Calculated properties

With rVV10, we obtain for a two-dimensional structure of SnCuO2 (#99) (1 layer) (remark: doubtful) a D(E) averaged from about 0.2 eV below to about 0.2 eV above EF of 0.245 states/eV per atom.
Calculations on the (110) surface of FeNiB2 (Amm2) (5.2 Å film) with GGA-PBEsol yield a D(E) averaged from about 0.2 eV below to about 0.2 eV above EF of 0.592 states/eV per atom, a spin polarization ratio near the Fermi energy of -27.69 % and a highest spin moment of any atom of 1.250 μB.
Calculations on the rock salt titanium nitride(110) surface (#225) (7.5 Å film) with rVV10 yield a D(E) averaged from about 0.2 eV below to about 0.2 eV above EF of 0.545 states/eV per atom.
Calculations on FeB-type titanium monosilicide (#62) with LDA yield a D(E) averaged from about 0.2 eV below to about 0.2 eV above EF of 0.288 states/eV per atom.